Calculated properties

At the r2SCAN+rVV10 level, the reaction Si2H6(g) → Si2H5* + H* (dissociative adsorption; Si2H5 goes to the Si rest atom and H to the Si adatom) at an adatom and the nearest rest atom (bare Si and bare Si) on clean Si(111)-2×2 adatom surface (1.54 nm² surface cell) (remark: not checked against measurements) shows a pre-reaction adsorption energy, negative when bound of -0.36 eV and a reaction energy ΔE, separated reactants → product of -2.09 eV. According to HSE06-D3(BJ)//r2SCAN+rVV10 with a CCSD(T) cluster correction, the etch step (*O)2SiF2 + HCl(g) → (*O)SiClF2 + *OH (HCl breaking the Si-O back bond) on F-terminated α-quartz SiO2(0001) (9.7 F/nm²) (1.44 nm² surface cell) (remark: not checked against measurements) has an initial-state adsorption energy Ead (negative for binding) of -0.19 eV and a ΔE (separated reactants → product) of 0.70 eV.